Calculated properties

Task: estimate the rev-vdW-DF2 result for the band of the up-and-down vibration of H bonded to three Mo (mixed with the in-plane vibration of H bonded to three Mo; one mode per cell) at the reacting site before the step C5H5* + H* → CpH (earlier: CpH dissociates at a bond to H) on bare (110)-oriented Mo (simulation cell of 1.1 nm²) (remark: such values missed their lab check in r2SCAN+rVV10).
Answer: harmonic frequency 1136 cm^-1

Task: estimate the harmonic transition-state theory on optB88-vdW//rev-vdW-DF2 result for the reaction Ru(CH2CHCH2)2(cod)* → Ru(CH2CHCH2)(CH2CCH2)(cod)* + H* on Ru(0001) precovered with 7.5 CO per nm² (1.59 nm² cell, cod: 1,5-cyclooctadiene) (remark: the same calculation in rev-vdW-DF2 missed its lab check on clean surfaces' barriers; any barrier to entering the layer is left out; may be too fast, as any rise to the separated fragments isn't counted).
Answer: decadic logarithm of the reactive sticking coefficient at 300 °C in the absence of blocking by the layer 0.0

Q: What does r2SCAN give for a Ga atom (bonded to 4 O; 3.04 Å from the defect) at an O vacancy (charge 0; the missing O was bonded to 1 In and 2 Ga; nearest metals Ga at 1.6 Å, Ga at 2.1 Å, In at 2.2 Å, Ga at 3.0 Å and Ga at 3.3 Å) in indium gallium oxide (amorphous, 1 In per 5 Ga) (remark: not checked against measurements; a learned potential made the glass; with the core hole its sign may differ)?
A: The initial-state Ga 1s core-level binding energy shift relative to the Ga average in the defect-free film is 0.16 eV and the initial-state ΔBE(Ga 1s) vs. the same atom without the defect is 0.20 eV.

Task: estimate the r²SCAN+rVV10 result for Ruddlesden-Popper Ca4Ti3O10 ((001) film at +2% biaxial strain, space group Pc) (remark: not checked against measurements; the Ruddlesden-Popper cell can't hold tilts that may lower it).
Answer: relative contribution of O orbitals to the VB edge 0.96, CBM Ti fraction 0.91 and CBM O fraction 0.06

Task: estimate the rev-vdW-DF2 result for the bond scission of adsorbed CH$_2$CHCH that gives CH$_2$CHC* and H* on platinum (111).
Answer: C–H distance in the transition state, breaking bond 1.51 angstrom, abs(ν$_{imag}$) at the TS, rigid slab 788 cm^-1, Bader charge on the adsorbate in the transition state (net) -0.08 e and zero-point vibrational energy correction to the forward reaction barrier -0.12 eV

Q: What does PBE0-D3(BJ)/SMD//B3LYP-D4 with no outer waters give for the ligand substitution [Ru(C$_2$H$_3$O$_2$)$_2$(H$_2$O)$_4$]⁺ + C$_2$H$_3$O$_2$⁻ → [Ru(C$_2$H$_3$O$_2$)$_3$(H$_2$O)$_3$] + H$_2$O in aqueous solution (ligand, in any protonation state: acetate) (remark: the same calculation in ωB97M-V/SMD missed its lab check; the method's mean absolute error on like measurements is 10.0 log units)?
A: The common logarithm of the equilibrium binding constant at 25 °C is 11.5.

Q: What does r²SCAN on HSE06 geometries give for Ti-site Hg (HgTi) in tetragonal SrTiO$_3$ (I4/mcm, no. 140) (charge -1, spin 1/2, about C1 symmetry, nucleus: O with 1 Ti at 1.91 Å, 1 Hg at 2.09 Å and 4 Sr at 2.56 to 3.04 Å, 2.09 Å from the atom with the most spin, mean of 2 alike) (remark: this charge is never the stable one; some of the distortion may be the host's own)?
A: The nuclear quadrupole coupling constant of ¹⁷O is -6.07 MHz and the integrated spin magnetization in the atom's Voronoi volume is 0.161 electrons.

Task: estimate the RPBE on r²SCAN+rVV10 geometries result for a t-phase (P42/nmc) HfO$_2$(100) capacitor with shorted top and bottom Rh(110) electrodes (single-domain abrupt model, 8 cation planes, clamped to the polar phase's lattice, pseudocubic indices, fourfold axis in-plane along the polar phase's long axis, fcc Rh strained to the film) (remark: the same calculation in HSE06 missed its lab check).
Answer: electron barrier height averaged over both interfaces 2.11 eV and (Φ$_p$,top + Φ$_p$,bottom)/2 2.70 eV